- bare cubic TaN(100), distorted, surface Ta atom (bonded to 5 N, and to Pt of the adsorbate; 0.5 Å below the adsorbate-free surface's top heavy atom) beside intact adsorbed Pt(MeCp)Me3, coverage 0.65 per nm²: r²SCAN on r²SCAN+rVV10 geometries (remark: the thin slab distorts; the surface is metastable, as it has a lower form; partly dissociated, with a bond stretched by over 18%) Ta Bader charge (ground state) 1.97 e, Bader charge of Ta with the core hole (hole charge included) 1.46 e